{"formula": "hydrolytic Si–O bond scission in water for the SiH3–OSiH3 cluster model of hydrogen silsesquioxane (HSQ)", "case": "3 additional explicit water molecules, pure water, associative mechanism", "xc": "DLPNO-CCSD(T)/CBS//B3LYP-D4 plus ωB97M-V/SMD solvation", "remark": "this method missed its lab check", "ΔG‡(25 °C, largest rise from reactants or any earlier minimum) [kJ/mol]": 101.7, "base-10 logarithm of the per-bond Eyring rate (s⁻¹) in neat water at 25 °C": -5.0}
{"formula": "wurtzite Al0.75Sc0.25N alloyed with Gd at 12.5% of the cation sites", "case": "zero stress, single Al30Sc12Gd6N48 SQS, homogeneous polarization switching via the nonpolar h-BN-like phase", "xc": "DFT-r2SCAN", "remark": "the same calculation in r2SCAN+rVV10 missed its lab check; real films switch at far lower fields", "intrinsic Ec from the steepest slope of the path (forward) [MV/cm]": 17.5, "intrinsic coercive field from the maximum slope of the switching path, backward [MV/cm]": 18.1}
{"formula": "gas-phase protolysis Rh(Me-amd)(CO)2 + HI → RhI(CO)2 + HMe-amd", "case": "HMe-amd: N,N'-dimethylacetamidine, Me-amd: N,N'-dimethylacetamidinate", "xc": "ωB97X-D3(BJ)", "reacting Rh-N bond length in reactant 1 [angstrom]": 2.07, "MBO of the reacting Rh–N bond in reactant 1": 0.93, "Hirshfeld charge of Rh in the first reactant [e]": 0.22, "reacting H-I bond distance in reactant 2 [angstrom]": 1.61, "Mayer bond order of the second reactant's reacting hydrogen–iodine bond": 0.99}
{"formula": "InGaZnO4", "sg": "No. 10", "case": "H_i-Zn_Ga associate, row-ordered Ga/Zn, charge state 0", "xc": "DFT-r2SCAN", "remark": "such values missed their lab check, which had only other elements", "initial-state Zn 2p BE shift vs. pristine bulk (one atom, 1.0 Å from defect center) [eV]": 0.07, "mean initial-state Zn 2p binding energy shift of 2 atoms at 2.8 Å from the defect centre, relative to the pristine crystal [eV]": 0.14, "initial-state In 3d BE shift vs. pristine bulk (one atom, 3.1 Å from defect center) [eV]": 0.09, "mean initial-state Zn 2p binding energy shift of 2 atoms at 3.8 Å from the defect centre, relative to the pristine crystal [eV]": -0.12, "mean initial-state Zn 2p binding energy shift of 2 atoms at 4.0 Å from the defect centre, relative to the pristine crystal [eV]": -0.14}
{"formula": "amorphous In-Ga-Zn oxide (In:Ga:Zn = 5:1:3)", "case": "O atom (bonded to 2 In, 1 Ga and 1 Zn; 2.74 Å from the defect) at interstitial H (charge -1; as H on metal; nearest metals Zn at 1.7 Å, In at 1.8 Å, Zn at 2.6 Å, Zn at 3.1 Å and Ga at 3.2 Å)", "xc": "DFT-r2SCAN", "remark": "such values missed their lab check; a learned potential made the glass; usually not the lowest form at this charge", "¹⁷O quadrupolar coupling constant C_Q [MHz]": -3.84, "electric field gradient asymmetry parameter": 0.42}
{"formula": "amorphous HfO2 with 6.7 OH per 100 Å² of surface", "case": "reaction Hf(NMe2)4 → HfC8H24N4(H)* (in which the surface's O-H bond parts, with what it took from the surface in brackets; Hf(NMe2)4 = tetrakis(dimethylamido)hafnium) at a full inhibitor layer of butylamine (bound by BuNH2 + OH* → C4H10N* + H2O; 4.2 per nm²), less one molecule per cell,, A = 1.19 nm², P = 10 Pa", "xc": "transition-state theory on ωB97M-V//r2SCAN+rVV10", "remark": "not checked against measurements; from a constrained structure, not a true saddle; one patch of a glass that a learned potential made; the product can fall back, so it assumes a further step that takes 1 s; the top may be a constrained point on the way into the layer; with estimated vibrations", "base-10 logarithm of the per-site net rate in s⁻¹ at 150 °C, assuming no competing reactions": -8.7, "base-10 logarithm of the per-site net rate in s⁻¹ at 250 °C, assuming no competing reactions": -11.1, "base-10 logarithm of the per-site net rate in s⁻¹ at 350 °C, assuming no competing reactions": -12.6}
{"formula": "elementary step HCOOH* → CHOH* + O* over Ru(0001) in the presence of 1.3 adsorbed PhEt molecules per nm²", "case": "1.59 nm² cell, PhEt: ethylbenzene", "xc": "r2SCAN+rVV10//rev-vdW-DF2", "remark": "the same calculation in rev-vdW-DF2 missed its lab check on clean surfaces' barriers; the clean surface's cell may differ in width", "transition-state energy relative to that on the clean surface, both referenced to the gas phase [eV]": 0.00}
{"formula": "α-Al2O3", "case": "H_i-Si_Al associate, charge -1, C3 symmetry, local vibrational mode: the highest of 2, mainly a stretch of Si-H", "xc": "DFT-r2SCAN", "remark": "rough, as the stretch pulls hard on its neighbours", "change in harmonic wavenumber upon deuteration at the defect's H site [cm^-1]": -806.1, "harmonic H/D frequency ratio with the defect's H replaced by D": 1.398}
{"formula": "pristine m-WO3(001)", "case": "ordered monolayer of the thiol C12H23F3S (R-SH → RS* + H*, R = 12,12,12-trifluorododecyl, H* on a surface anion), molecular coverage 1.84 nm⁻², 1 per periodic cell", "xc": "rev-vdW-DF2", "remark": "this kind of calculation missed its lab check; such changes were mostly too negative; protons moved, so the layer isn't quite the equation's product", "work function change upon coating (vacuum level shift, no band bending) [eV]": -1.07}
{"formula": "a-Si3N4 with an areal density of 4.3 per nm² for NH2 and 4.3 per nm² for NH", "case": "reaction [C6H5S]* + HfCp(NMe2)3 → NMe2* + [C6H5S]Hf(C5H5)(NMe2)2 (HfCp(NMe2)3 = (cyclopentadienyl)tris(dimethylamido)hafnium) at a full inhibitor layer of benzenethiol (bound by PhSH + NH2* → C6H5S* + NH3; 3.4 per nm²), less one molecule per cell,, cell footprint 1.16 nm²", "xc": "r2SCAN+rVV10", "remark": "not checked against measurements; from a constrained structure, not a true saddle; its edge-sharing tetrahedra may be unusually reactive; one patch of a glass that a learned potential made; the slab has a lower form", "ETS relative to the separated reactants [eV]": 3.24, "activation barrier from the adsorbed state [eV]": 4.11}
{"formula": "bare W(110) slab", "case": "reaction HfCl4 → HfCl3* + Cl* at a full inhibitor layer of trimethoxy(propyl)silane (bound by Si(nPr)(OMe)3 → SiC5H13O2* + CH2O* + ½ H2; 2.0 per nm²), less one molecule per cell,, cell footprint 1.48 nm²", "xc": "r2SCAN+rVV10", "remark": "the reference layer relaxed to a lower form", "dTS(Hf–Cl), reacting atoms [angstrom]": 3.45, "dTS(Cl–W), reacting atoms [angstrom]": 2.51}
{"formula": "amorphous In-Ga oxide (In:Ga = 1:5)", "case": "Ga atom (bonded to 5 O; 3.08 Å from the defect) at interstitial H (charge -1; as a hydroxyl; nearest metals Ga at 2.6 Å, Ga at 2.6 Å, In at 2.8 Å, Ga at 3.1 Å and Ga at 3.1 Å)", "xc": "LAK on r2SCAN geometries", "remark": "such values missed their lab check; a learned potential made the glass; metals trap two of the electrons, and in HSE06 such forms are almost never as stable as charge +1", "gallium-71 quadrupolar coupling C_Q [MHz]": 17.2}
{"formula": "amorphous indium gallium zinc oxide with an atomic ratio of In:Ga:Zn = 2:2:1", "case": "O atom (bonded to 1 In and 2 Ga; 3.00 Å from the defect) at interstitial H (charge -1; as H on metal; nearest metals Zn at 1.7 Å, Ga at 1.7 Å, Ga at 3.1 Å, Ga at 3.4 Å and Zn at 3.5 Å)", "xc": "DFT-r2SCAN", "remark": "such values missed their lab check; a learned potential made the glass; usually not the lowest form at this charge", "¹⁷O quadrupolar coupling constant C_Q [MHz]": 5.37, "electric field gradient asymmetry parameter": 0.57}
{"formula": "free-standing rock-salt (Fm-3m) ZnO(110) slab with 7 cation layers", "case": "clean surface", "xc": "r2SCAN+rVV10", "remark": "not checked against measurements; it may have no barrier to the lower form; only metastable", "average bond length d_avg in cation layer 1 from the surface (mean of both sides of the slab) [angstrom]": 2.073, "average bond length d_avg in cation layer 2 from the surface (mean of both sides of the slab) [angstrom]": 2.105, "average bond length d_avg in cation layer 3 from the surface (mean of both sides of the slab) [angstrom]": 2.134, "average bond length d_avg in cation layer 4 from the surface (mean of both sides of the slab) [angstrom]": 2.125}
{"formula": "reaction C2H4* → 2 CH2* on Si-terminated C49-TiSi2(021) (axes a < c < b)", "xc": "optB88-vdW//rev-vdW-DF2", "remark": "the same calculation in rev-vdW-DF2 missed its lab check", "forward activation barrier from the adsorbed reactant [eV]": 0.78, "transition-state energy referenced to the vapour-phase reactant [eV]": -0.34}
{"formula": "second transition state in the aqueous cleavage of the Si-N bond of Si(NH2)3-NH2 (a cluster model of silicon nitride) by HF with HCl", "case": "3 further explicit waters, etchant at 1 mol/L, its parts already together, associative path; at this point: Si-N breaks", "xc": "ωB97M-V/SMD//B3LYP-D4", "Wiberg bond order between the central Si and the leaving N": 0.06, "IAO net charge q(Si) of the central atom [e]": 1.89, "IAO charge q(N) of the leaving atom [e]": -0.87}
{"formula": "two-atom system of uncharged Rb and W in free space", "case": "ΔE = E_pair − ΣE_atom, lowest electronic state identified", "xc": "scalar-relativistic Hartree-Fock", "remark": "not checked against measurements", "pair potential V(r) at r = 0.8 Å [eV]": 579.7, "pair potential V(r) at r = 0.9 Å [eV]": 364.1, "pair potential V(r) at r = 1 Å [eV]": 234.2}
{"formula": "gas-phase dissociation ZnMe(OAc) → Zn(OAc) + CH3", "xc": "r2SCAN-D4//ωB97X-D3(BJ)", "remark": "not checked against measurements", "ΔE_diss(0 K) [eV]": 2.92}
{"formula": "amorphous ternary oxide containing indium and zinc in a mole ratio of 1 to 2", "case": "In atom (bonded to 5 O; 3.27 Å from the defect) at an O vacancy (charge +2; the missing O was bonded to 3 In and 1 Zn; nearest metals In at 2.3 Å, Zn at 2.5 Å, In at 2.7 Å, In at 3.2 Å and In at 3.3 Å)", "xc": "DFT-r2SCAN", "remark": "not checked against measurements; a learned potential made the glass; without the cell's charged background, about 0.2 eV higher per unit of positive charge; with the core hole its sign may differ", "initial-state contribution to the In 1s binding energy shift from the average over In atoms in the defect-free film [eV]": 0.16, "initial-state In 1s core-level binding energy shift relative to the same atom in the defect-free structure [eV]": 0.15}
{"formula": "otherwise H-terminated Si(001)-2×1", "case": "band of the Si-H stretch of SiH bonded to Ge and two Si (one mode per cell) at the reacting site after the step SiH4(g) → SiH3* + H* (at the two atoms of one dimer (bare Si and bare Ge)), cell covering 2.4 square nanometres", "xc": "DFT-PBEsol", "remark": "not checked against measurements; the product may have lower forms; rough, from few k-points", "IR intensity per cell summed over both in-plane directions [km/mol]": 16}
{"formula": "Yb-doped m-HfO2 (P21/c), 6.25 cat% Yb, with 1.56% compensating O vacancies", "case": "relaxed lattice parameters and positions (zero stress), one Hf30Yb2O63 SQS, no configurational averaging", "xc": "DFT-PBEsol", "remark": "not checked against measurements", "total energy relative to the ferroelectric orthorhombic phase (Pca21) [meV per formula unit]": -53.1}
{"formula": "polar orthorhombic (Pca21) ZrO2 with Sm on 6.25% of the cation sites and compensating vacancies on 1.56% of the O sites", "case": "mechanically free, single SQS configuration Zr30Sm2O63, uniform polarization flip, spacer layers turn polar and polar layers turn into spacers", "xc": "DFT-r2SCAN", "remark": "the same calculation in r2SCAN+rVV10 missed its lab check; real films switch at far lower fields", "intrinsic Ec from the steepest slope of the path (forward) [MV/cm]": 7.8, "intrinsic coercive field from the maximum slope of the switching path, backward [MV/cm]": 4.3}
{"formula": "amorphous ternary oxide containing indium and zinc in a mole ratio of 1 to 5", "case": "In atom (neighbours O at 2.09, 2.10, 2.14, 2.20 and 2.57 Å; nearest metal Zn at 2.95 Å; 2.24 Å from the defect) at an O vacancy (charge +1; the missing O was bonded to 3 In; nearest metals In at 2.0 Å, In at 2.0 Å, In at 2.2 Å, Zn at 3.2 Å and Zn at 3.2 Å)", "xc": "DFT-r2SCAN", "remark": "not checked against measurements; a learned potential made the glass; it may ionize in a larger cell; this method's Ga and In couplings were 30 to 70% too small in two measured radicals; the isotropic part lacks core polarization; this form is never the stable one in HSE06", "a_iso(¹¹⁵In) [MHz]": 421, "¹¹⁵In hyperfine interaction along the principal axis of weakest coupling [MHz]": 391, "principal hyperfine parameter Aii of ¹¹⁵In (second largest in magnitude) [MHz]": 397, "largest-magnitude principal value of the ¹¹⁵In hyperfine tensor [MHz]": 476}
{"formula": "4H-SiC", "case": "point defect Si_C, 4H polytype, charge 0, on the C site with 4 Si at 1.89 Å, atom: Si with 4 C at 1.90 Å, 3.2 Å from the defect", "xc": "r2SCAN ΔSCF", "remark": "such values missed their lab check; the frozen core may make Si's shifts 10 to 20% too large", "Si 2p binding energy shift with respect to the corresponding site in the pristine bulk [eV]": 0.13, "Si 2p core-level binding energy shift relative to the average over Si sites in the perfect crystal [eV]": 0.11, "initial-state contribution to the Si 2p core-level shift relative to the same site in the perfect crystal [eV]": 0.17, "final-state contribution to the Si 2p core-level shift relative to the same site in the perfect crystal [eV]": -0.04}